| Compound | Symmetry | Functional | Remark | Result |
|---|---|---|---|---|
| CuCo4AlSe8 | F-43m, no. 216 | DFT-r2SCAN | - | distance to the next valence band 0.00 eV |
| Nb6AuIn | Pm-3 | DFT-r2SCAN | metallic, and in good metals electrons carry most of the heat | bulk over shear modulus 3.74; longitudinal sound speed 4.93 km/s; transverse sound speed 2.19 km/s; mean sound speed 2.47 km/s; Debye temperature 280 K; minimum lattice thermal conductivity 0.75 W/(m K) |
| Rb2Ag2PuSe4 | C2/m, no. 12 | DFT-HSE06 | - | computed band gap 0.74 eV |
| SnMo(PO4)2 | C2/m | r2SCAN+U | - | mean electron mass 11.00 m_e |
| Cu2Ag | I4/mmm, no. 139 | DFT-r2SCAN | - | permittivity at 633 nm (ε1) -13; permittivity at 633 nm (ε2) 6.2 |
| BaGdSi4N7 | P63mc | DFT-r2SCAN | - | electrons per atom (filled shells, Si 3p) 1.1; band centre from the valence band top (filled shells, Si 3p) -4.87 eV; electrons per atom (filled shells, N 2p) 4.5; band centre from the valence band top (filled shells, N 2p) -3.19 eV |
| Ho5PdBi2 | Pnma, no. 62 | r2SCAN+rVV10 | - | field gradient Vzz (Pd) 8.32 ×10²¹ V/m²; field gradient's asymmetry (Pd) 0.41; quadrupole coupling size (Pd) 133 MHz; highest NQR line (Pd) 38.6 MHz; field gradient Vzz (Bi) -13.5 ×10²¹ V/m²; field gradient's asymmetry (Bi) 0.76 |
| Ni2PtS6 | C2/m | r2SCAN+rVV10 | - | electron mass (normal to the ab plane) 0.43 m_e; electron mass (along b) 0.77 m_e; electron mass (along a) 0.82 m_e |
| Pt2Zn2Ga | P-3m1, no. 164 | DFT-r2SCAN | - | reflectance (450 nm) 53 %; reflectance (550 nm) 46 %; reflectance (633 nm) 61 %; reflectance (650 nm) 67 % |
| Mn2FeZnC | P4/mmm | DFT-r2SCAN | - | electrons per atom (filled shells, C 2p) 3.7; band centre from the Fermi level (filled shells, C 2p) -4.90 eV |
| BaB12H12 | P31c | DFT-r2SCAN | - | r2SCAN gap without the coupling 6.26 eV |
| HfMoN | P4/nmm, no. 129 | DFT-r2SCAN | - | electrons per atom (filled shells, Hf 5d) 2.4; band centre from the Fermi level (filled shells, Hf 5d) -3.84 eV; electrons per atom (filled shells, Mo 4d) 5.1; band centre from the Fermi level (filled shells, Mo 4d) -2.36 eV; electrons per atom (filled shells, N 2p) 4.1; band centre from the Fermi level (filled shells, N 2p) -5.15 eV |